When CaLa2Zn [P4/mmm] is calculated with PET-OMat-S (machine-learned potential), the ΔHf is -0.13 eV atom⁻¹.
We ran WC on Mg5ZnTe6 [P-31m] (remark: doubtful: it includes the strain energy of another functional's geometry) and found that its ΔHf is -0.72 eV atom⁻¹.
We ran DFT-LDA on Hg3S2Se [R3m] and found that its ΔHf is -0.22 eV atom⁻¹.
We ran HSE06 hybrid DFT on Au2InZn3 [P-4m2] and found that its ΔHf is -0.17 eV atom⁻¹.
When Sn2TeS6 [P-31m] is calculated with PBEsol+D3(BJ), the ΔHf is -0.43 eV atom⁻¹.
When Al2BP3 [Imm2] is calculated with MACE-MPA-0+D3(BJ) (machine-learned potential), the ΔHf is -0.35 eV atom⁻¹.
When BeHg4SSe4 [R3m] is calculated with HSE06 hybrid DFT, the ΔHf is -0.34 eV atom⁻¹.
We ran rVV10 on AlZn3GaSe6 [R3m] and found that its ΔHf is -0.62 eV atom⁻¹.
When MgRhCu2 [P4/mmm] is calculated with SCAN, the ΔHf is -0.22 eV atom⁻¹.
When AgZnVS4 [I-4] is calculated with DFT (PBEsol), the ΔHf is -0.55 eV atom⁻¹.
We ran GAM on MoPtNi2 [I4/mmm] and found that its ΔHf is -0.04 eV atom⁻¹.
We ran r2SCAN meta-GGA on BaAg2Br8 [I422] (remark: doubtful: it relaxed to a cell whose proportions differ from the given one's by over 8%) and found that its ΔHf is -0.92 eV atom⁻¹.
When ordered Mg0.25Zn0.75Te0.5S0.25Se0.25 [Amm2] is calculated with r²SCAN+rVV10, the ΔHf is -0.83 eV atom⁻¹.
We ran r2SCAN meta-GGA on BaVBiO6 [P312] and found that its ΔHf is -2.07 eV atom⁻¹.
When Th4SiGe3Se4 [C2/m] is calculated with r2SCAN meta-GGA, the ΔHf is -1.43 eV atom⁻¹.
When Zr2WGe2Si4 [C222] is calculated with r2SCAN meta-GGA, the ΔHf is -0.36 eV atom⁻¹.
We ran HSE06 hybrid DFT on MgYPtGe2 [I-4m2] and found that its ΔHf is -0.87 eV atom⁻¹.
We ran r²SCAN+D3(BJ) on KSnP [R3m] (remark: doubtful: it includes the strain energy of another functional's geometry) and found that its ΔHf is -0.47 eV atom⁻¹.
When In2Ga2P3Sb [R3m] is calculated with vdW-DF-C09, the ΔHf is -0.16 eV atom⁻¹.
When CsTaOBrF3 [P1] is calculated with HSE06+D3(BJ), the ΔHf is -2.89 eV atom⁻¹.
We ran SevenNet-l3i5 (machine-learned potential) on Na6OTe2 [P-3m1] and found that its ΔHf is -1.04 eV atom⁻¹.
When NbVB2 [Amm2] is calculated with RPA@r²SCAN, the ΔHf is -0.80 eV atom⁻¹.
We ran HSE06 hybrid DFT on Ag3BiS2Te2 [C2] and found that its ΔHf is -0.07 eV atom⁻¹.
When Ba2Ir2RhAuB4 [C222] is calculated with PET-OMat-S (machine-learned potential), the ΔHf is -0.29 eV atom⁻¹.
We ran rev-vdW-DF2 on Nb3C2 [P-3m1] and found that its ΔHf is -0.58 eV atom⁻¹.
When Ru2ZnAl3 [Cmmm] is calculated with HSE06 hybrid DFT, the ΔHf is -0.66 eV atom⁻¹.
When V2W3CN4 [P3m1] is calculated with PET-OMat-S (machine-learned potential), the ΔHf is -0.66 eV atom⁻¹.
We ran DFT (PBEsol) on NaAgGa2S4 [I-42m] and found that its ΔHf is -0.71 eV atom⁻¹.
When BeZn2STeSe [C2] is calculated with r²SCAN+D3(BJ) (remark: doubtful: it includes the strain energy of another functional's geometry), the ΔHf is -0.75 eV atom⁻¹.
We ran PET-OMAD-S (machine-learned potential) on Mg2PbS3 [P-3m1] and found that its ΔHf is -1.14 eV atom⁻¹.
We ran vdW-DF-cx on AlB2AsPSb [Cm] (remark: doubtful: it includes the strain energy of another functional's geometry) and found that its ΔHf is 0.07 eV atom⁻¹.
We ran HSE06 hybrid DFT on TiCuZnGe [Pmmm] and found that its ΔHf is -0.33 eV atom⁻¹.